V_O + H near the Al<sub>2</sub>O<sub>3</sub>/GaN(0001) interface, GaN(0001)/a-Al<sub>2</sub>O<sub>3</sub>, Ga face, interface 1, distance 2.7 Å into a-Al<sub>2</sub>O<sub>3</sub> / r2SCAN (remark: one site in one model; includes a wider rearrangement of the stack; a lower structure may be missing; the passivant doesn't stay bonded at the defect; its depth differs with its charge; not checked against measurements) / E<sub>B</sub> for H relative to H_i 5.1 Å into a-Al<sub>2</sub>O<sub>3</sub> (E<sub>F</sub> at GaN VBM, E<sub>B</sub> > 0 bound) -1.54 eV / energy gained by binding H, relative to interstitial H 5.1 Å into a-Al<sub>2</sub>O<sub>3</sub>, for E<sub>F</sub> at the centre of the GaN gap -1.54 eV